First-principles data

Within transition-state theory on optB88-vdW//r2SCAN+rVV10, the reaction Ru(chd)(CO)3 → Ru(chd)(CO)2* + CO (Ru(chd)(CO)3 = tricarbonyl(1,3-cyclohexadiene)ruthenium) on OH-terminated amorphous SiO2 (4.1 OH nm⁻²) (1.45 nm² cell, gas at 10 Pa) (remark: not checked against measurements; one patch of a glass that a learned potential made; the slab has a lower form; with estimated vibrations) is found to have a kB T² d ln k_des/dT for the gaseous product at 250 °C of 0.12 eV and a log10 of the rate coefficient for desorption of the gaseous product in s⁻¹ at 250 °C of 12.3.